Computed values

N2* → 2 N* on NH-precovered Ir(111) (7.8 NH/nm²), slab area 1.03 × 10⁻¹⁴ cm² per cell; optB88-vdW//rev-vdW-DF2 (remark: the same calculation in rev-vdW-DF2 missed its lab check on clean surfaces' barriers; the layer rearranges into a higher form than its reference, and a lower one may exist; the layer has a lower arrangement that the search missed); activation barrier from the adsorbed reactant: 3.63 eV
amorphous HfO2 with a surface OH density of 6.7 nm⁻², band of the symmetric Hf-O stretch of OH bonded to two Hf (2 modes per cell) at the reacting site after the step O-H* + HfCl4 → O-HfCl3* + HCl, computational cell 1.2 nm² in area; GGA-PBEsol (remark: such values missed their lab check in r2SCAN+rVV10; one small patch, and a learned potential made the glass; the product may have lower forms; less sure, as it couples to atoms that were held); harmonic wavenumber (intensity-weighted mean): 450 cm-1
YAl3N4 (Cm), Sc on Y's site, an ordered alloy, with the pure elements as reservoirs; rev-vdW-DF2 with HSE06 band edges (remark: not checked against measurements); formation energy with Fermi level in mid gap: -1.36 eV; most stable charge with Fermi level in mid gap: 0.00 e
α-cristobalite SiO2(101) with a single-silanol density of 4.9 nm⁻², reaction O-H* + AlH3(NMe3) → O-AlH2(NMe3)* + H2 (first ligand exchange), simulation box cross-sectional area: 1.63 nm2; RPBE//r²SCAN+rVV10 (remark: not checked against measurements); adsorption energy before reaction (negative if bound): -0.08 eV; reaction energy (from the separated reactants to the separated products): -1.25 eV; reaction energy (from the separated reactants to the separated products, at the best site found): -1.41 eV; reaction energy (from the separated reactants to the adsorbed products, before desorption): -1.19 eV; desorption energy of the gaseous product: -0.06 eV
antipolar orthorhombic (Pbca) ZrO2 doped with 6.25 cat.% La, charge-compensated by oxygen vacancies on 1.56% of the O sites, ε_xx = ε_yy = 0% referred to the polar phase's (001) plane, this phase's own lowest-energy orientation, one SQS realization, Zr30La2O63; r²SCAN+rVV10; effective coordination number of La: 6.6; mean bond length of La: 2.396 Å; effective coordination number of Zr: 6.7; mean bond length of Zr: 2.151 Å; effective coordination number of O: 3.4; mean bond length of O: 2.155 Å
a single Sn adatom at a B step (with a triangular microfacet) of Cu(111); transition-state theory on PBEsol with r²SCAN+rVV10's prefactor (remark: the same calculation in r2SCAN+rVV10 missed its lab check on barriers; only a scale, as the barrier is under 3 kT); rate per path of hopping on the terrace (25 °C): 2e+11 s⁻¹; rate per path of hopping on the terrace (100 °C): 2.9e+11 s⁻¹; rate per path of hopping on the terrace (250 °C): 4.3e+11 s⁻¹; rate per path of hopping on the terrace (400 °C): 5.3e+11 s⁻¹
zincite (ZnO), defect pair of a silver atom occupying a zinc lattice site and an aluminum atom occupying a zinc lattice site (Ag_Zn–Al_Zn), charge +1, C1 symmetry, local vibrational mode: the 6th highest of 8, in a phonon gap; r²SCAN; angle of the motion from the c axis (for the defect's Al): 81 degrees
H/4H-SiC(000-1) at a coverage of one H on every surface C site, etch step F2(g) → F (on a further H) + F (on the site's neighbour Si), with the surface's C-Si and C-H parted, which frees HF (the first reaction of F2 near the C-Si back bond of (*Si)3CH), simulation box with 0.98 nm² in-plane area; RPBE//r²SCAN+rVV10 (remark: not checked against measurements; on the hexagonally stacked one of this polytype's two terraces; the path was followed in a higher electronic state); reaction energy (from the separated reactants to the product): -2.60 eV
antipolar orthorhombic (Pbca) HfO2 with Si on 3.12% of the cation sites and Ti on 3.12% of the cation sites, stress-free, one quasi-random Hf30SiTiO64 cell; r²SCAN+rVV10 (remark: not checked against measurements); shortest edge of the pseudocubic cell: 4.972 Å; middle edge of the pseudocubic cell: 5.038 Å; longest edge of the pseudocubic cell: 5.193 Å
cubic HfN (hafnium nitride) (Fm-3m), gallium atom occupying a nitrogen lattice site (Ga_N); r²SCAN (remark: not checked against measurements); solution energy (against bulk Ga and N2): 6.82 eV
an As dangling bond (backed by two Ga and one As) near the interface of Al2O3 on As-terminated GaAs(001), 1.6 Å into the GaAs from interface 2, the lower As-terminated (001) face of GaAs against Al2O3, total charge +1, reaction: As-H + H in a bond of the channel → bare As + H2; r²SCAN + transition-state theory with a kT/h prefactor (remark: one path at one site in one model; a route with other bond changes is lower; the bonds that change differ from those named; an end point may not be fully relaxed; the path dips below its end; not checked against measurements); log10 of the zero-point-corrected reverse rate per second (at 125 °C): 5.2; log10 of the zero-point-corrected reverse rate per second (at 400 °C): 8.6
α-Al2O3, defect pair of a magnesium atom occupying an aluminum lattice site and a zirconium atom occupying an aluminum lattice site (Mg_Al–Zr_Al), charge +1, spin 1/2, about C1 symmetry, nucleus: Al with 6 O at 1.81 to 2.01 Å, 1.84 Å from the atom with the most spin; DD-PBE0 on HSE06 geometries; quadrupole coupling eQVzz/h of ²⁷Al: -3.41 MHz; net spin on the atom (in its Voronoi cell): -0.010 electrons
hydroxylated hexagonal La2O3(0001) with a surface OH concentration of 10.0 × 10¹⁴ cm⁻², surface O atom (bonded to 2 La, and to Zr of the adsorbate; 0.2 Å below the adsorbate-free surface's top heavy atom; one of 2 alike) beside the adsorbed product of the step O-H* + O-Zr(NEtMe)3* → (O)2Zr(NEtMe)2* + HNEtMe (earlier: Zr(NEtMe)4 binds at O-H and loses NEtMe as HNEtMe), surface coverage 0.83 nm⁻²; r²SCAN ΔSCF on r²SCAN+rVV10 geometries (remark: its lab check passed, but had no case like this; one of several forms of this termination; the surface is metastable, as it has a lower form; the substrate's O line converged slowly; the product may have lower forms); initial-state part of the O 1s shift (relative to the substrate's own line): 0.14 eV
hydroxylated rutile SnO2(110) carrying 4.7 atop and 4.7 bridging OH per square nanometre, after 4.7 OH per square nanometre were swapped for Br, periodic surface cell, 1.29 nm² in area; r²SCAN+rVV10 (remark: sensitive to the slab's thickness); mean Bader charge (added Br bonded to 1 Sn): -0.52 e; mean Br-Sn bond length (added Br bonded to 1 Sn): 2.553 Å
Hf–N hydrolysis step in wet etching of surface-oxidized hafnium nitride by pure water (HfF3-NHHf(OH)3 cluster), hydrolysis pathway, in pure water, 3 extra water molecules treated explicitly; r²SCAN-D4/SMD//B3LYP-D4 (remark: this method missed its lab check; the change with temperature is unreliable; the metal has fewer neighbors than in many solids, so may react far more easily than its film; the metal may hold too few waters; ωB97M-V's barriers on metals are below measured ones; forms with a further bridge, which can be much lower, were left out); log10 of the Eyring rate per bond in s⁻¹ (80 °C, in pure water): 4.5; log10 of the Eyring rate per bond in s⁻¹ (160 °C, in pure water): 6.3
TiN(111) terminated by a full NH layer at the next N lattice sites, reaction N-H* + Zr(NMe2)4 → N-Zr(NMe2)3* + HNMe2 (first ligand exchange), slab model with a 0.93 nm² lateral cell; r²SCAN+rVV10 (remark: crowded by its periodic images); zero-point correction to the activation barrier (from the adsorbed state): -0.05 eV; zero-point correction to the transition-state energy (relative to the separated reactants): -0.04 eV
amorphous InGaZnO4 of low density (4.75 g/cm³), O atom (neighbours Ga at 1.80 Å (which has 4 O), Ga at 1.86 Å (4 O), Ga at 2.27 Å (4 O); 2.59 Å from the defect) at an O vacancy (charge 0; the missing O was bonded to 2 In and 1 Ga; nearest metals Ga at 1.4 Å, In at 2.0 Å, In at 2.0 Å, Ga at 3.1 Å and Zn at 3.1 Å); HSE06 ΔSCF on r²SCAN geometries (remark: not checked against measurements; a learned potential made the glass); core-level O 1s binding-energy shift (relative to its element's mean in the defect-free film): -0.16 eV
MgZn3Se4 (P-43m), Sn on Zn's site, an ordered alloy; r²SCAN with HSE06 band edges; zero phonon line (electron capture at charge +2): 1.48 eV; relaxation energy (electron capture at charge +2): 0.62 eV; mean phonon energy (electron capture at charge +2): 25 meV; lower bound on the Huang Rhys factor (electron capture at charge +2): 24.8; classical barrier to nonradiative capture (electron capture at charge +2): 0.30 eV; emission width at 300 K (electron capture at charge +2): 0.44 eV
amorphous Al2O3/amorphous InGaZnO4 heterostructure, added O atom (bonded to 1 O at 1.45 Å, 1 Ga at 1.87 Å and 1 In at 2.29 Å; 5.3 Å into the amorphous InGaZnO4 from the interface) at interstitial O (charge 0; 5.3 Å into the amorphous InGaZnO4 from the interface) in a stack; PBEsol ΔSCF on HSE06 geometries (remark: atoms' shifts narrowly missed their lab check; one small model of the interface; includes a wider rearrangement of the stack); core-level O 1s binding-energy shift (relative to the mean line inside the amorphous InGaZnO4 without the defect): 1.62 eV; initial-state part of the O 1s shift (relative to the mean line inside the amorphous InGaZnO4 without the defect): 1.21 eV; final-state (screening) part of the O 1s shift (relative to the mean line inside the amorphous InGaZnO4 without the defect): 0.41 eV
interfacial Mn replacing Ni in the CSL-matched interface of bcc Ta(110) with NiAl(110), on the most compressed Ni site, 1 solute/0.70 nm², 2:3 surface cells, twisted by 0°, Ta strained by 0.1% and 0.1% in plane; r²SCAN (remark: not checked against measurements; an idealized interface, with no sites tried inside the Ta); segregation energy from a substitutional site in bulk NiAl (negative if bound): -0.01 eV
first transition state in the aqueous cleavage of the Sn-O bond of Sn(CH3)(OH)2-OSn(OH)2CH3 (a cluster model of a tin-oxo resist) by Cl⁻, 3 further explicit waters, etchant at 1 mol/L, a path on which the metal first binds the new group; at this point: Sn-Cl forms; B3LYP-D4/C-PCM; Sn-O distance (bond to the leaving group): 2.053 Å; magnitude of the imaginary frequency: 41 cm-1; angle between the forming bond and the bond to the leaving group: 64 degrees
amorphous indium gallium zinc oxide with an atomic ratio of In:Ga:Zn = 3:2:1, O atom (bonded to 2 In, 1 Ga and 1 Zn; to 1 In, 1 Ga and 1 Zn without the defect; 3.84 Å from the defect) at an O vacancy (charge 0; the missing O was bonded to 1 In, 1 Ga and 1 Zn; nearest metals In at 1.8 Å, Ga at 2.5 Å, Zn at 2.6 Å, Zn at 2.7 Å and In at 3.3 Å); r²SCAN (remark: such values missed their lab check; a learned potential made the glass; it may ionize in a larger cell); quadrupole coupling C_Q of ¹⁷O: -4.13 MHz; field-gradient asymmetry η: 0.51
*HCHO → *HCO + *H on Mo(110) predosed with chlorine to 8.9 atoms nm⁻², slab area 1.12 × 10⁻¹⁴ cm² per cell; optB88-vdW//rev-vdW-DF2 (remark: the same calculation in rev-vdW-DF2 missed its lab check on clean surfaces' barriers; the layer rearranges into a higher form than its reference, and a lower one may exist); activation barrier from the adsorbed reactant: 0.72 eV; reverse activation barrier from the separately adsorbed products: 0.74 eV; energy of the transition state less that on the clean surface, both relative to the gas: 1.99 eV
vapor-phase ligand metathesis of TiHI3 with BH3 giving TiH2I2 and BH2I; collision-limit rate theory on r²SCAN-D4//ωB97X-D3(BJ) (remark: not checked against measurements; no saddle was found, and the real rate may be far lower; the pair may be trapped as a complex); log10 of an upper bound on the rate constant in cm³ molecule⁻¹ s⁻¹ (100 °C, high-pressure limit): -25.3; log10 of an upper bound on the rate constant in cm³ molecule⁻¹ s⁻¹ (200 °C, high-pressure limit): -21.6; log10 of an upper bound on the rate constant in cm³ molecule⁻¹ s⁻¹ (300 °C, high-pressure limit): -19.1; log10 of an upper bound on the rate constant in cm³ molecule⁻¹ s⁻¹ (400 °C, high-pressure limit): -17.3
interstitial H in amorphous In-Si-Zn oxide (In:Si:Zn = 3:1:2), 145-atom sample no. 5, Fermi level at the conduction band minimum, against ½H2; r²SCAN (remark: a learned potential made the glass; not checked against measurements); formation energy at the most stable site (charge +1): -1.34 eV; formation energy at the most stable site (charge -1, counting only the hydride at -1): 0.53 eV
sulfur-substituted ZnO in the layered hexagonal structure held planar, with 4.17% of anion sites occupied by S, Zn48O46S2 cell at its equilibrium lattice parameters; HSE06 on r²SCAN+rVV10 geometries (remark: not checked against measurements); energy relative to the wurtzite phase: 153.0 meV per formula unit
zinc-blende ZnSe (F-43m), vacancy on Zn's site, charge -2; PBEsol (partly with r²SCAN force constants) + T-matrix (remark: not checked against measurements; the defect's scattering is probably a little low; a charged defect's resonance can depend on the cell's size; a lower structure may have been missed; this charge state may not be the stable one); lowest resonant phonon-scattering frequency (sharp or broad, from the scattering phase shifts): 2.9 THz
single H trapped in an O vacancy in amorphous In2O3 (150-atom models), defect charge state -1, H environment: 3 bonded In (1.87, 1.97, 2.43 Å), nearest O (2.44 Å); r²SCAN (remark: a learned potential made the glass; this method's wavenumbers just missed their lab check); highest harmonic wavenumber of H: 1496 cm-1; Bader charge of H: -0.48 e
hexagonal VN (vanadium nitride) (P-6m2), niobium atom occupying a vanadium lattice site (Nb_V), Δμ_i ≤ 0 and vacancy E_f ≥ 0 as the only bounds on the rich limits, no limits from other compounds; optB86b-vdW on r²SCAN geometries (remark: not checked against measurements); solution energy (V-rich, Nb from bulk Nb): 0.65 eV; solution energy (N-rich, Nb from bulk Nb): -2.08 eV
periclase (MgO), defect pair of a fluorine atom occupying an oxygen lattice site and a scandium atom occupying a magnesium lattice site (F_O–Sc_Mg), charge 0, spin 1, about Cs symmetry, nucleus: O with 6 Mg at 2.10 to 2.14 Å, 3.59 Å from the atom with the most spin, mean of 2 alike; PBEsol on HSE06 geometries (remark: the ground state is unsure; not a gapped ground state in this method); isotropic ¹⁷O hyperfine coupling a: -21.1 MHz; axial ¹⁷O hyperfine coupling b (A∥ = a + 2b): -0.78 MHz; quadrupole coupling eQVzz/h of ¹⁷O: 0.36 MHz; net spin on the atom (in its Voronoi cell): 0.019 electrons
cubic GaSb (gallium antimonide) (F-43m), one-dimensional strain normal to (100), laterally clamped; RPBE; true tensile stress (at 36% tensile strain): 10.2 GPa; true tensile stress (at 39% tensile strain): 10.0 GPa
gaseous 1-C4F8, name: octafluoro-1-butene; G0W0@ωB97X-D3(BJ)//ωB97X-D3(BJ); binding energy of occupied level 1 (counted from the highest, with levels of like energy grouped): 11.0 eV; binding energy of occupied level 2 (counted from the highest, with levels of like energy grouped): 13.8 eV; binding energy of occupied level 3 (counted from the highest, with levels of like energy grouped): 15.5 eV; binding energy of occupied level 4 (counted from the highest, with levels of like energy grouped): 16.0 eV; binding energy of occupied level 5 (counted from the highest, with levels of like energy grouped): 16.4 eV; binding energy of occupied level 6 (counted from the highest, with levels of like energy grouped): 16.9 eV